Calculated properties

Crystal & Symmetry & Theory & Result \\
\hline
CoNiAs$_4$ & P2/m, no. 10 & r²SCAN & density 7.29 g/cm³; energy above competing phases 14 meV/atom; cohesive energy 3.75 eV/atom; states at Fermi level 0.20 per eV per atom \\
Co$_3$O$_2$F$_4$ & P2$_1$/c, no. 14 & r2SCAN+U & density 4.86 g/cm³; energy above competing phases 76 meV/atom \\